Simulation summary

With rev-vdW-DF2, we obtain for Fe2CuPt in P4/mmm a net magnetization of 1.51 μB per atom.
With LDA, we obtain for CoPdAg2In in P3m1 (+0.8% biaxial strain parallel to (0001)) a net magnetization of 0.35 μB per atom.
Calculations on Sr6AlFeO2 in Fm-3m (-0.5% strain applied along the [111] axis) with HSE06 yield a net magnetization of 0.11 μB per atom.
Calculations on Sr3Fe2O5 in Immm (P = 4 GPa) with r2SCAN yield a net magnetization of 0.71 μB per atom.
With AM05, we obtain for D019 Ni3In (+3% biaxial strain parallel to (11-20)) a net magnetization of 0.12 μB per atom.
With r2SCAN+D3(BJ), we obtain for caesium hexafluoroosmate(V) in R-3m (+3.6% shear, axes [1-100] and [11-20]) a net magnetization of 0.38 μB per atom.
With r2SCAN+SOC, we obtain for Zr3MnO in Pm-3m a net magnetization of 0.56 μB per atom.
With r2SCAN, we obtain for Sr2Fe2OS2F2 in I4/mmm a net magnetization of 0.89 μB per atom.